First-principles data

DFT-r2SCAN gives a Vac(Ga)^× center (site 5 of 5) in orthorhombic Ga8PAs7 (No. 25) (periodic cell with 32 atoms) an average outward displacement of the defect's nearest neighbors of -0.237 Å and a largest displacement magnitude among host-lattice atoms of 0.397 Å.

DFT-r2SCAN predicts that a neutral V vacancy in V2MoGe6 (C222) (36-atom cell) has an average outward displacement of the defect's nearest neighbors of -0.043 Å and a largest displacement magnitude among host-lattice atoms of 0.119 Å.

DFT-r2SCAN predicts that a neutral O vacancy (site 3 of 3) in Mg3Zn4O7 (R3) (28-atom cell) has an average outward displacement of the defect's nearest neighbors of -0.104 Å and a largest displacement magnitude among host-lattice atoms of 0.261 Å.

DFT-r2SCAN gives a neutral Rh-on-Ti antisite in HfTiRh6 (P4/mmm) (32-atom cell) an average outward displacement of the defect's nearest neighbors of -0.020 Å and a largest displacement magnitude among host-lattice atoms of 0.035 Å.

DFT-r2SCAN gives a neutral V vacancy in NiSe2V2O10 (P-1) (30-atom cell) an average outward displacement of the defect's nearest neighbors of 0.221 Å and a largest displacement magnitude among host-lattice atoms of 0.490 Å.

DFT-r2SCAN predicts that a neutral Sn vacancy in Ti2CuSn (P4/mmm) (32-atom cell) has an average outward displacement of the defect's nearest neighbors of -0.064 Å and a largest displacement magnitude among host-lattice atoms of 0.143 Å.

DFT-r2SCAN predicts that a Vac(Cu)^× center in monoclinic Ni8CuSn2Sb (No. 8) (periodic cell with 48 atoms) has an average outward displacement of the defect's nearest neighbors of -0.018 Å and a largest displacement magnitude among host-lattice atoms of 0.162 Å.

DFT-r2SCAN gives a Vac(Al)^× center in tetragonal Ag7Al (No. 123) (periodic cell with 32 atoms) an average outward displacement of the defect's nearest neighbors of -0.006 Å and a largest displacement magnitude among host-lattice atoms of 0.025 Å.